Simulation summary

When hexagonal Ni3Sn (P63/mmc) is calculated with DFT (PBEsol) (remark: doubtful), the density of states N(E) averaged over approximately EF ± 0.2 eV is 0.645 states/eV per atom.
We ran DFT (PBE) on a (111)-cut slab of ScIn3 (approximately 13 Å thick, with Al on the outermost In sites) and found that its density of states N(E) averaged over approximately EF ± 0.2 eV is 0.509 states/eV per atom.
When the (110) face of tetragonal TaNbW3 (I4mm) (4.6 Å thick film) is calculated with DFT (PBE), the density of states N(E) averaged over approximately EF ± 0.2 eV is 1.400 states/eV per atom.
When the (11-20) face of hexagonal MoIr (P-6m2) (5.5 Å thick film) is calculated with DFT (PBEsol), the density of states N(E) averaged over approximately EF ± 0.2 eV is 1.136 states/eV per atom.
We ran PW91 on TaTiSi2 (Cmmm) and found that its density of states N(E) averaged over approximately EF ± 0.2 eV is 0.533 states/eV per atom.
When the (101) face of tetragonal PdPb2 (I4/mcm) (11.1 Å thick film) is calculated with DFT (PBEsol), the density of states N(E) averaged over approximately EF ± 0.2 eV is 0.479 states/eV per atom.
When a (110) film of CeTe (about 8 Å thick, with La for the outermost Ce) is calculated with DFT (LDA), the density of states N(E) averaged over approximately EF ± 0.2 eV is 2.189 states/eV per atom, the spin polarization near EF is 56.56 % and the highest spin moment of any atom is 0.970 Bohr magnetons.
When the (010) face of orthorhombic NbAl (Cmmm) (19.3 Å thick film) is calculated with DFT (PBEsol), the density of states N(E) averaged over approximately EF ± 0.2 eV is 0.494 states/eV per atom.
We ran DFT (PBEsol) on the (100) face of tetragonal MnFeNi2 (I-4m2) (3.5 Å thick film) (remark: not the ground state; doubtful) and found that its density of states N(E) averaged over approximately EF ± 0.2 eV is 1.029 states/eV per atom.
We ran DFT (PBEsol) on a (10-10)-cut slab of Ta2WN3 (~9 Å thick, indexed on the ordered crystal's axes, outermost N replaced by P) and found that its density of states N(E) averaged over approximately EF ± 0.2 eV is 0.562 states/eV per atom.
We ran DFT (PBEsol) on monoclinic Ru5Rh (C2/m) and found that its density of states N(E) averaged over approximately EF ± 0.2 eV is 1.029 states/eV per atom.
We ran r2SCAN+SOC on the (010) face of orthorhombic TaWSi4 (Cmmm) (4.0 Å thick film) and found that its density of states N(E) averaged over approximately EF ± 0.2 eV is 0.942 states/eV per atom.
When the (110) surface of NiSi2 (Fm-3m) (13.5 Å film) is calculated with DFT (r2SCAN), the density of states N(E) averaged over approximately EF ± 0.2 eV is 0.264 states/eV per atom.
When orthorhombic CoNiSi2 (Pmn21) is calculated with DFT (r2SCAN), the density of states N(E) averaged over approximately EF ± 0.2 eV is 0.301 states/eV per atom.
We ran DFT (PBEsol) on the (001) face of tetragonal Zr2N (P42/mnm) (8.2 Å thick film) and found that its density of states N(E) averaged over approximately EF ± 0.2 eV is 0.873 states/eV per atom.
We ran DFT (PBEsol) on the (111) face of fcc cobalt (6.1 Å thick film) and found that its density of states N(E) averaged over approximately EF ± 0.2 eV is 1.328 states/eV per atom, its spin polarization near EF is -78.09 % and its highest spin moment of any atom is 1.698 Bohr magnetons.
When the (110) face of cubic AgCuNiSn (F-43m) (6.6 Å thick film) is calculated with DFT (LDA), the density of states N(E) averaged over approximately EF ± 0.2 eV is 0.517 states/eV per atom.
When the (110) face of tetragonal RhPd (P4/mmm) (11.5 Å thick film) is calculated with DFT (PBE), the density of states N(E) averaged over approximately EF ± 0.2 eV is 1.873 states/eV per atom.
When rhombohedral VAlO3 (R-3) is calculated with DFT (r2SCAN), the density of states N(E) averaged over approximately EF ± 0.2 eV is 0.192 states/eV per atom, the spin polarization near EF is 100 % and the highest spin moment of any atom is 1.831 Bohr magnetons.
When the (100) face of tetragonal PdAu (P4/nmm) (4.3 Å thick film) is calculated with DFT (PBE), the density of states N(E) averaged over approximately EF ± 0.2 eV is 1.081 states/eV per atom.
When a (0001)-cut slab of ruthenium (Ru) (approximately 13 Å thick, with Pd on the outermost Ru sites) is calculated with LDA (VWN), the density of states N(E) averaged over approximately EF ± 0.2 eV is 1.037 states/eV per atom.
We ran DFT (PBEsol) on the (110) surface of L10 PdNi (P4/mmm) (9.4 Å film) and found that its density of states N(E) averaged over approximately EF ± 0.2 eV is 1.672 states/eV per atom, its spin polarization near EF is -68.72 % and its highest spin moment of any atom is 0.879 Bohr magnetons.
When the (110) face of cubic AuAlGa (F-43m) (10.6 Å thick film) is calculated with r2SCAN+D3(BJ), the density of states N(E) averaged over approximately EF ± 0.2 eV is 0.316 states/eV per atom.
We ran DFT (PBE) on C49-titanium disilicide and found that its density of states N(E) averaged over approximately EF ± 0.2 eV is 0.262 states/eV per atom.
We ran DFT (LDA) on the (010) face of orthorhombic Hf4CN (Cmmm) (11.4 Å thick film) and found that its density of states N(E) averaged over approximately EF ± 0.2 eV is 0.761 states/eV per atom.
When the (010) face of orthorhombic TiGeSi (Fdd2) (4.3 Å thick film) is calculated with DFT (PBEsol), the density of states N(E) averaged over approximately EF ± 0.2 eV is 0.771 states/eV per atom.
When the (110) face of B2 NiMn (Pm-3m) (4.1 Å thick film) is calculated with DFT (PBEsol), the density of states N(E) averaged over approximately EF ± 0.2 eV is 0.648 states/eV per atom, the spin polarization near EF is -24.57 % and the highest spin moment of any atom is 3.599 Bohr magnetons.
We ran DFT (PBEsol) on the (010) face of monoclinic GaAlSb2 (Cm) (5.5 Å thick film) and found that its density of states N(E) averaged over approximately EF ± 0.2 eV is 0.271 states/eV per atom.
We ran DFT (PBE) on the (110) face of monoclinic TiTaSi4 (C2/m) (10.3 Å thick film) and found that its density of states N(E) averaged over approximately EF ± 0.2 eV is 0.491 states/eV per atom.
We ran DFT (r2SCAN) on NiAs-type VP (P63/mmc) and found that its density of states N(E) averaged over approximately EF ± 0.2 eV is 0.625 states/eV per atom and its average electron speed at the Fermi level is 2.397 10⁵ m/s.
We ran DFT (PBE) on orthorhombic CaBi2 (Cmcm) and found that its density of states N(E) averaged over approximately EF ± 0.2 eV is 0.377 states/eV per atom.
When tetragonal LuCoMnSi2 (I-4m2) is calculated with r2SCAN+rVV10, the density of states N(E) averaged over approximately EF ± 0.2 eV is 0.512 states/eV per atom, the spin polarization near EF is 52.74 % and the highest spin moment of any atom is 2.800 Bohr magnetons.